Computed values

* TiNb2Mo3 (space group Cmmm): MACE-MPA-0 (machine-learned potential) Hill shear modulus 50.12 GPa, aggregate Young's modulus Y (VRH) 139.3 GPa, Poisson's ratio (Voigt–Reuss–Hill average) 0.390, isotropic aggregate VP 5.668 km/s, polycrystalline transverse sound velocity 2.408 km/s, Debye temperature from elastic wave velocities 317.1 K
* SrPb2O2I2 (space group C2/m): DD-r2SCANH+SOC calculated band-gap energy 3.7 eV
* CuSrO₆I (space group P312), -0.75% uniaxial deformation along [1-100]: DFT (r2SCAN) lowest zone-centre optic mode frequency (negative when imaginary) 122.7 cm^-1
* YNi4Sn (space group Cmmm): DFT (r2SCAN) average DOS within approximately ±0.2 eV of the Fermi level 0.744 states/eV per atom
* Sc2AgGa3 (space group Pmm2), at 8 GPa: DFT (PBEsol) mean atomic volume 16 Å^3/atom
* InZr₂B₂ (space group Cmmm): DFT (PBEsol) mean atomic volume 15 Å^3/atom
* Ir₂RuNb (space group P4/mmm): HISS+SOC mean atomic volume 14 Å^3/atom
* ordered W₀.₂₅Mo₀.₇₅SeTe (space group P3m1): SevenNet-l3i5+D3(BJ) (machine-learned potential) mean atomic volume 22 Å^3/atom
* CdCaBaSe₃ (space group Cmcm): hybrid DFT (HSE06) calculated Eg (direct) 2.746 eV
* Rh3As2 (space group P-4m2): hybrid DFT (HSE06) average DOS within approximately ±0.4 eV of the Fermi level 0.352 states/eV per atom, highest Γ-point phonon frequency of the simulation cell 275.6 cm^-1
* SnPdF₆ (space group R-3), +1.5% biaxial strain parallel to (0001), zero out-of-plane strain: DFT (PBEsol) (remark: without LO-TO splitting) ω_max(Γ) 508 cm^-1
* Mg₂SiSe₄ (space group I-42m): DFT (PBEsol) Hill shear modulus 11.33 GPa, aggregate Young's modulus Y (VRH) 30.09 GPa, C11 46.49 GPa, C12 18.30 GPa, C13 25.84 GPa